r2SCAN+rVV10 gives orthorhombic lead bromoiodide (space group #62) a hole mass (along c) of 0.59 m_e, a hole mass (along b) of 0.79 m_e and a hole mass (along a) of 0.99 m_e.
r2SCAN+rVV10 gives rhombohedral Cs4La3ErS8 (space group #166) a hole mass (in the ab plane) of 1.2 m_e and a hole mass (along c) of 2.9 m_e.